Calculated properties

r2SCAN+rVV10 predicts that TiNb2WCo2 (I4mm, #107) (remark: doubtful: it includes the strain energy of another functional's geometry) has a mixing energy relative to Ti3WCo2 and Nb3WCo2 in the P4/mmm structure of 96.93 meV per atom.